First-principles data

GGA-PBEsol gives AgSbSe (space group Pnma) (remark: without LO-TO splitting) a highest phonon wavenumber at q = 0 (without LO–TO splitting) of 223 cm-1.
LDA predicts that TlS3Cl (space group R3m) (remark: without LO-TO splitting) has a highest phonon wavenumber at q = 0 (without LO–TO splitting) of 528 cm-1.
HSE06 gives hexagonal WC (space group P-6m2) (ε = +2.4% along [0001], all other strain components zero) (remark: without LO-TO splitting) a highest phonon wavenumber at q = 0 (without LO–TO splitting) of 620 cm-1.
r²SCAN gives In2GaAl2P5 (space group I-4m2) (shear strain of +0.75% between the [110] and [001] directions) (remark: without LO-TO splitting) a highest phonon wavenumber at q = 0 (without LO–TO splitting) of 443 cm-1.
PET-OMat-S (machine-learned potential) gives MgHfSe3 (space group R-3) (remark: without LO-TO splitting) a highest phonon wavenumber at q = 0 (without LO–TO splitting) of 228 cm-1.
GGA-PBEsol gives half-Heusler ZrRhSb (remark: without LO-TO splitting) a highest phonon wavenumber at q = 0 (without LO–TO splitting) of 212 cm-1.
BEEF-vdW predicts that Ag2ZnTiTe4 (space group I-4) (remark: without LO-TO splitting) has a highest phonon wavenumber at q = 0 (without LO–TO splitting) of 258 cm-1.
r²SCAN predicts that CaPdSb2O6 (space group R3) (remark: without LO-TO splitting) has a highest phonon wavenumber at q = 0 (without LO–TO splitting) of 725 cm-1.
GGA-PBEsol predicts that Ga5AlN4Sb2 (space group P3m1) (remark: without LO-TO splitting) has a highest phonon wavenumber at q = 0 (without LO–TO splitting) of 658 cm-1.
r²SCAN predicts that ZrNbGe2Sb2 (space group P4mm) (-3% biaxial strain in (001), no Poisson relaxation) (remark: without LO-TO splitting) has a highest phonon wavenumber at q = 0 (without LO–TO splitting) of 259 cm-1.
r²SCAN gives La8AgAuAl2 (space group I4/mmm) (shear strain of +4.5% between the [100] and [001] directions) (remark: without LO-TO splitting) a highest phonon wavenumber at q = 0 (without LO–TO splitting) of 221 cm-1.
GGA-PBEsol predicts that CdHg6Te7 (space group R3m) (remark: without LO-TO splitting) has a highest phonon wavenumber at q = 0 (without LO–TO splitting) of 149 cm-1.